First-principles data

## CuInY2 (space group P4/mmm, no. 123)
WC results
remark: doubtful: it includes the strain energy of another functional's geometry
energy of mixing from YCu and YIn in the Pm-3m structure: 68.80 meV/atom